LAK on r2SCAN geometries predicts that a Zn atom (bonded to 4 O; 3.52 Å from the defect) at an O vacancy holding one H (charge -1; as H on metal; the missing O was bonded to 2 Ga and 2 Zn; nearest metals Zn at 2.0 Å, Ga at 2.0 Å, Zn at 2.0 Å, Ga at 2.4 Å and Zn at 3.3 Å) in a-InGaZnO<sub>4</sub> (remark: such values missed their lab check; a learned potential made the glass; metals trap two of the electrons, and in HSE06 such forms are almost never as stable as charge +1) has a ⁶⁷Zn quadrupole coupling constant (C_Q) of -11.9 MHz.